First-principles data

According to r²SCAN, an O atom (bonded to 3 In and 1 Ga; 3.02 Å from the defect) at an O vacancy holding two H (charge +2; as one H on metal and a hydroxyl; the missing O was bonded to 3 In and 1 Zn; nearest metals In at 2.1 Å, In at 2.2 Å, Zn at 2.7 Å, In at 2.7 Å and Zn at 2.9 Å) in amorphous In-Ga-Zn oxide (In:Ga:Zn = 3:1:1) (remark: not checked against measurements; a learned potential made the glass; without the cell's charged background, about 0.2 eV higher per unit of positive charge; with the core hole its sign may differ) has an initial-state O 1s binding-energy shift (relative to its element's mean in the defect-free film) of 0.37 eV and an initial-state O 1s binding-energy shift (relative to the same atom without the defect) of 0.05 eV. According to r²SCAN, an O atom (bonded to 3 In and 1 Zn; 3.11 Å from the defect) at interstitial H (charge -1; as H on metal; nearest metals Zn at 1.7 Å, In at 1.9 Å, Zn at 2.2 Å, Zn at 3.3 Å and In at 3.5 Å) in a-InGaZnO (In:Ga:Zn = 5:1:6) (remark: not checked against measurements; a learned potential made the glass; usually not the lowest form at this charge; without the cell's charged background, about 0.2 eV higher per unit of positive charge; with the core hole its sign may differ) has an initial-state O 1s binding-energy shift (relative to its element's mean in the defect-free film) of 0.15 eV and an initial-state O 1s binding-energy shift (relative to the same atom without the defect) of -0.10 eV. At the r²SCAN level, an O atom (bonded to 2 In and 2 Ga; 3.04 Å from the defect) at an O vacancy (charge 0; the missing O was bonded to 1 In and 2 Ga; nearest metals Ga at 1.5 Å, In at 1.5 Å, Ga at 2.5 Å, Ga at 3.3 Å and In at 3.4 Å) in amorphous In-Ga mixed oxide with a molar In-to-Ga ratio of 1:2 (remark: not checked against measurements; a learned potential made the glass; with the core hole its sign may differ) shows an initial-state O 1s binding-energy shift (relative to its element's mean in the defect-free film) of -0.25 eV and an initial-state O 1s binding-energy shift (relative to the same atom without the defect) of -0.08 eV. According to r²SCAN, an O atom (of a hydroxyl; neighbours Zn at 2.01 Å (which has 4 O), In at 2.16 Å (5 O); H at 0.966 Å; 0.97 Å from the defect) at interstitial H (charge -1; as a hydroxyl; nearest metals Zn at 2.7 Å, In at 2.7 Å, In at 3.1 Å, Zn at 3.2 Å and Ga at 3.3 Å) in a-InGaZnO (In:Ga:Zn = 1:4:1) (remark: not checked against measurements; a learned potential made the glass; metals trap two of the electrons, and in HSE06 such forms are almost never as stable as charge +1; without the cell's charged background, about 0.2 eV higher per unit of positive charge; with the core hole its sign may differ) has an initial-state O 1s binding-energy shift (relative to its element's mean in the defect-free film) of 0.04 eV and an initial-state O 1s binding-energy shift (relative to the same atom without the defect) of 0.74 eV. According to r²SCAN, an O atom (bonded to 1 In and 2 Ga; 3.84 Å from the defect) at interstitial H (charge -1; as H on metal; nearest metals Ga at 1.6 Å, Ga at 2.9 Å, In at 3.4 Å, In at 3.4 Å and Ga at 3.5 Å) in amorphous In-Ga oxide (In:Ga = 1:5) (remark: not checked against measurements; a learned potential made the glass; usually not the lowest form at this charge; without the cell's charged background, about 0.2 eV higher per unit of positive charge; with the core hole its sign may differ) has an initial-state O 1s binding-energy shift (relative to its element's mean in the defect-free film) of 0.38 eV and an initial-state O 1s binding-energy shift (relative to the same atom without the defect) of 0.02 eV. According to r²SCAN, an O atom (bonded to 3 In; 2.94 Å from the defect) at an O vacancy with one H 2.5 Å away (charge -1; as H on metal; the missing O was bonded to 2 In, 1 Ga and 1 Zn; the metals nearest to the vacant site are In at 1.8 Å, In at 1.9 Å, In at 2.7 Å, In at 3.3 Å and Ga at 3.6 Å) in a-InGaZnO (In:Ga:Zn = 5:1:3) (remark: not checked against measurements; a learned potential made the glass; it may ionize in a larger cell; metals trap two of the electrons, and in HSE06 such forms are almost never as stable as charge +1; without the cell's charged background, about 0.2 eV higher per unit of positive charge; with the core hole its sign may differ) has an initial-state O 1s binding-energy shift (relative to its element's mean in the defect-free film) of -0.36 eV and an initial-state O 1s binding-energy shift (relative to the same atom without the defect) of 0.25 eV. At the r²SCAN level, an O atom (bonded to 2 Ga and 1 Zn; 3.61 Å from the defect) at an O vacancy (charge +2; the missing O was bonded to 1 In and 2 Ga; nearest metals Ga at 1.8 Å, In at 2.4 Å, Ga at 2.7 Å, Ga at 3.2 Å and In at 3.6 Å) in a-InGaZnO (In:Ga:Zn = 1:1:2) (remark: not checked against measurements; a learned potential made the glass; without the cell's charged background, about 0.2 eV higher per unit of positive charge; with the core hole its sign may differ) shows an initial-state O 1s binding-energy shift (relative to its element's mean in the defect-free film) of 0.12 eV and an initial-state O 1s binding-energy shift (relative to the same atom without the defect) of 0.08 eV. At the r²SCAN level, an O atom (bonded to 1 In, 1 Ga and 2 Zn; 2.81 Å from the defect) at an O vacancy holding one H (charge +1; as H on metal; the missing O was bonded to 1 Ga and 2 Zn; nearest metals Ga at 1.8 Å, Zn at 2.1 Å, Zn at 2.8 Å, Zn at 3.2 Å and Zn at 3.3 Å) in amorphous In-Ga-Zn oxide (In:Ga:Zn = 1:1:4) (remark: not checked against measurements; a learned potential made the glass; without the cell's charged background, about 0.2 eV higher per unit of positive charge; with the core hole its sign may differ) shows an initial-state O 1s binding-energy shift (relative to its element's mean in the defect-free film) of 0.55 eV and an initial-state O 1s binding-energy shift (relative to the same atom without the defect) of 0.15 eV. According to r²SCAN, an O atom (bonded to 1 In and 2 Ga; 2.59 Å from the defect) at interstitial H (charge -1; as H on metal; nearest metals In at 1.8 Å, In at 2.3 Å, Ga at 2.5 Å, In at 3.2 Å and Ga at 3.5 Å) in amorphous In-Ga mixed oxide with a molar In-to-Ga ratio of 2:1 (remark: not checked against measurements; a learned potential made the glass; usually not the lowest form at this charge; without the cell's charged background, about 0.2 eV higher per unit of positive charge; with the core hole its sign may differ) has an initial-state O 1s binding-energy shift (relative to its element's mean in the defect-free film) of -0.31 eV and an initial-state O 1s binding-energy shift (relative to the same atom without the defect) of -0.12 eV. At the r²SCAN level, an O atom (bonded to 1 Ga and 2 Zn; 3.00 Å from the defect) at an O vacancy holding two H (charge 0; as two H on metals; the missing O was bonded to 2 Ga and 1 Zn; nearest metals Ga at 1.8 Å, Zn at 2.0 Å, Zn at 3.0 Å, Zn at 3.1 Å and Ga at 3.2 Å) in amorphous Ga-Zn mixed oxide with a molar Ga-to-Zn ratio of 1:1 (remark: not checked against measurements; a learned potential made the glass; includes a lasting rearrangement of the glass; with the core hole its sign may differ) shows an initial-state O 1s binding-energy shift (relative to its element's mean in the defect-free film) of -0.79 eV and an initial-state O 1s binding-energy shift (relative to the same atom without the defect) of -0.04 eV. At the r²SCAN level, an O atom (bonded to 1 Ga and 3 Zn; 3.58 Å from the defect) at an O vacancy (charge +2; the missing O was bonded to 1 Ga and 3 Zn; nearest metals Zn at 2.0 Å, Zn at 2.4 Å, Zn at 2.6 Å, Ga at 2.6 Å and Zn at 3.0 Å) in amorphous Ga-Zn mixed oxide with a molar Ga-to-Zn ratio of 1:5 (remark: not checked against measurements; a learned potential made the glass; without the cell's charged background, about 0.2 eV higher per unit of positive charge; with the core hole its sign may differ) shows an initial-state O 1s binding-energy shift (relative to its element's mean in the defect-free film) of 0.56 eV and an initial-state O 1s binding-energy shift (relative to the same atom without the defect) of 0.44 eV. At the r²SCAN level, an O atom (bonded to 3 Ga; 3.08 Å from the defect) at interstitial H (charge -1; as H on metal; nearest metals Ga at 1.6 Å, Zn at 1.9 Å, Ga at 3.0 Å, Ga at 3.3 Å and Ga at 3.6 Å) in amorphous Ga-Zn mixed oxide with a molar Ga-to-Zn ratio of 2:1 (remark: not checked against measurements; a learned potential made the glass; usually not the lowest form at this charge; includes a lasting rearrangement of the glass; without the cell's charged background, about 0.2 eV higher per unit of positive charge; with the core hole its sign may differ) shows an initial-state O 1s binding-energy shift (relative to its element's mean in the defect-free film) of 0.35 eV and an initial-state O 1s binding-energy shift (relative to the same atom without the defect) of 0.02 eV.